DFT results

When Cd lattice diffusion in face-centred cubic Cu is calculated with r²SCAN (remark: this method missed its lab check), the total activation energy for diffusion is 1.72 eV. When the reaction Si3H8(g) + H* → Si2H5* + SiH4(g) (exchange with a surface group; the molecule's Si atom gives one of its own H atoms to the leaving group, and takes the surface's) at a surface Si atom on Si(110):H (1.25 nm² cell) is calculated with ωB97M-V//r2SCAN+rVV10 with a CCSD(T) cluster correction (remark: not checked against measurements), the ΔE$_{ads}$ before reaction (negative if bound) is -0.41 eV, the energy of the separated products relative to the separated reactants is -0.31 eV, the reaction energy excluding product desorption (separated reactants to adsorbed products) is -0.50 eV and the desorption energy of the gaseous product is 0.19 eV. When the gas-phase reaction Si(nPr)F3 → SiF3 + nPr is calculated with a collision-limit estimate on CCSD(T)//PBE0-D3(BJ) (remark: not checked against measurements), the upper-limit estimate of log10(k$_{∞}$ / s⁻¹) at T = 200 °C is -25.5, the upper-limit estimate of log10(k$_{∞}$ / s⁻¹) at T = 300 °C is -17.6 and the upper-limit estimate of log10(k$_{∞}$ / s⁻¹) at T = 400 °C is -12.0. When the reaction Hf(PMe3)* + 4 F* → Hf vacancy + HfF4(PMe3)(g) at a top Hf atom (originally bonded to already come out onto the surface, 6.3 Å from its site, and has 6 F) on fluorinated monoclinic HfO2(-111), with 18.3 F per nm² (in a rebuilt form of the surface, 1.31 nm² cell) is calculated with r2SCAN+rVV10 (remark: not checked against measurements; a state may be metastable; the surface has many rebuilt forms, and lower ones may exist; the surface is metastable, as it has a lower form), the E$_{des}$(etch product) is 3.65 eV. We ran r²SCAN on H interstitial in amorphous Ga-Zn-O (Ga:Zn = 1:1) (charge -1, with H bonded to Zn at 1.65 Å, Zn at 1.89 Å, and 2.54 Å from the nearest O) (remark: a learned potential made the glass; this method's wavenumbers just missed their lab check) and found that its maximum harmonic vibrational wavenumber of H is 1452 1/cm and its Bader atomic charge of H is -0.45 e. When 1/2[1$\bar{1}$0](111) slip in aluminum phosphide (F$\bar{4}$3m) (in the glide set) is calculated with PBEsol on r2SCAN geometries (remark: not checked against measurements), the unstable stacking fault energy γ$_{usf}$ with in-plane relaxation also allowed is 1423 mJ/m². We ran GGA-PBEsol on aluminum (Fm$\bar{3}$m) (in uniaxial strain normal to (110), lateral lattice held) (remark: past the first instability in r2SCAN) and found that its σ$_{true}$ at 18% tensile strain is 9.91 GPa, its σ$_{true}$ at 21% tensile strain is 10.4 GPa, its σ$_{true}$ at 24% tensile strain is 10.7 GPa, its σ$_{true}$ at 27% tensile strain is 11.0 GPa, its σ$_{true}$ at 30% tensile strain is 11.2 GPa and its σ$_{true}$ at 33% tensile strain is 11.3 GPa. When a Ga atom (bonded to 4 O; 3.57 Å from the defect) at an O vacancy holding one H (charge +1; as H on metal; the missing O was bonded to 1 In, 1 Ga and 2 Zn; nearest metals Ga at 1.9 Å, Zn at 2.0 Å, In at 2.5 Å, Zn at 2.6 Å and Zn at 3.3 Å) in amorphous In-Ga-Zn oxide (In:Ga:Zn = 1:1:4) is calculated with r²SCAN (remark: not checked against measurements; a learned potential made the glass; without the cell's charged background, about 0.2 eV higher per unit of positive charge; with the core hole its sign may differ), the initial-state Ga 1s core-level shift (CLS) from the mean Ga binding energy in the defect-free film is 0.55 eV and the initial-state gallium 1s core-electron binding energy minus that of the same atom without the defect is 0.07 eV.